DFT results

V,N-codoped polar orthorhombic ZrO2 (Pca2₁) with V on 6.25% of cation sites and N on 3.12% of anion sites, at zero stress, single quasirandom Zr30V2O62N2 supercell without domain walls, tensor axes: 1 long axis, 3 along P (P = 0 in fluorite) by LDA (remark: not checked against measurements; functionals disagree widely) -> d33 -4.7 pm/V, piezoelectric strain coefficient d33,f of a laterally clamped film, along c -7.71 pm/V
hydroxylated (001) surface of anatase TiO2 with 4.7 terminal OH groups per nm², surface O atom (bonded to 2 H and Ti; donating an H bond to O; 0.1 Å above the adsorbate-free surface's top heavy atom) beside reacted SiH2I2 (split into H2ISi (on O) and I (on Ti)), surface coverage 0.78 nm⁻² by HSE06 ΔSCF on r2SCAN+rVV10 geometries (remark: its lab check passed, but had no case like this; the real surface's full reconstruction is left out; other products may be lower) -> O 1s binding energy (referenced to the vacuum level of the adsorbate-free surface, calibrated to one measured line) 539.03 eV, XPS chemical shift of O 1s from the substrate component 3.27 eV
a free-standing (110) film of 6 cation layers cut from rutile (P42/mnm) TiO2, 2×1 cell, bare, doped with 1 La for Ti and 1 F for O per 38 Å² cell, dopants in the outermost cation layer by one-shot HSE06 on r2SCAN+rVV10 orbitals and geometries (remark: not checked against measurements) -> solution energy (taking up hexagonal La2O3 and HF and giving off rutile TiO2 and H2O) -0.449 eV per La
wurtzite aluminum nitride, pair made of a Ti dopant on an Al site and a Zn dopant on an Al site (Ti_Al–Zn_Al), charge +1, spin 1/2, about Cs symmetry, nucleus: N with 3 Al at 1.90 to 1.91 Å and 1 Zn at 2.21 Å, with the most spin by DD-PBE0 on HSE06 geometries -> isotropic ¹⁴N hfcc 16.2 MHz, dipolar hyperfine coupling T of ¹⁴N (A∥ = A_iso + 2T) 29.0 MHz, quadrupolar coupling constant C_Q for nitrogen-14 5.43 MHz, Voronoi spin population of the atom 0.606 electrons
first intermediate in the aqueous cleavage of the Si-O bond of SiF3-OAl(OH)3⁻ (a cluster model of a silicate of Al) by HF, 3 further explicit waters, etchant at 1 mol/L, associative path; at this point: adduct by B3LYP-D4/C-PCM -> silicon–oxygen separation along the bond to the leaving group 1.610 Å
bare ruthenium (0001) substrate, band of the umbrella of CH3 bonded to C (one mode per cell) at the reacting site before the step Et* → CH2=CH2* + H* (earlier: Et is adsorbed alone), in-plane cell area of 1.0 nm² by GGA-PBEsol (remark: not checked against measurements) -> out-of-plane IR intensity per cell 1.8 km/mol
cubic gallium arsenide, interstitial Pt atom (Pt_i), net magnetization 1 μB (q = +1), 0 μB (q = 0) by HSE06 (remark: such barriers missed their lab check, and real ones can be far lower) -> E_b,n (classical, CC diagram, q = +1 before capture) 2.09 eV
a-In2O3, O atom (bonded to 4 In at 2.13 to 2.23 Å), melt-quench model no. 6, without defects by r2SCAN with semicore states (remark: such values missed their lab check; a learned potential made the glass) -> ¹⁷O C_Q -1.98 MHz
c-boron nitride, interstitial Zn atom (Zn_i), electrically neutral by HSE06 (remark: from a small supercell, whose images affect the defect strongly) -> d_NN(Zn–N) 1.78 Å, radial force constant of the shortest Zn–N pair 23.0 eV/Å², distance between Zn and its 2nd closest neighboring N atom 1.79 Å, bond-stretching force constant between zinc and its 2nd closest nitrogen atom 21.5 eV/Å², interatomic distance r(Zn–N) to the 3rd closest N atom 1.81 Å, k_stretch(Zn–N) for the 3rd nearest N 19.4 eV/Å²
initially unpassivated niobium (110) surface with fluorine adsorbed to an areal density of 3.3 atoms/nm², reaction 1/2 F2(g) → F(surface), surface area of 0.92 nm² per cell by rev-vdW-DF2//r2SCAN+rVV10 (remark: r2SCAN+rVV10 missed its lab check) -> average ΔE of reaction over the coverage range from zero to the present coverage -4.77 eV, average ΔE of reaction over the coverage range from 1.1 per nm² to the present coverage -4.81 eV
Zr2Al2O7 (amorphous), one triplet O2 molecule, diffusion bottleneck in a single cell, its center 1.18 Å from the closest atom of the guest-free glass, closest contact d(O–Al) = 1.89 Å by PBE0-D3(BJ) on r2SCAN+rVV10 geometries (remark: not checked against measurements; a learned potential made the glass; bonds of the glass change; the search can miss sites where the gas takes an electron or reacts; for the intact gas, which may also react with the glass; the gas is partly an ion, which semilocal DFT favours; some of the gas's spin passes to the glass; a lower path may be missing) -> E_a for permeation (highest transition state on the easiest route through the glass vs. the free gas) 5.52 eV, diffusion barrier (highest point on the lowest-barrier path through the glass, relative to the lowest-energy site) 3.71 eV
amorphous ternary oxide containing gallium and zinc in a mole ratio of 1 to 2, Zn atom (bonded to 4 O; 3.97 Å from the defect) at interstitial H (charge -1; as H on metal; nearest metals Ga at 1.5 Å, Ga at 2.6 Å, Zn at 2.9 Å, Zn at 3.0 Å and Ga at 3.1 Å) by HSE06 on r2SCAN geometries (remark: such values missed their lab check; a learned potential made the glass; usually not the lowest form at this charge; includes a lasting rearrangement of the glass) -> QCC C_Q for Zn-67 35.7 MHz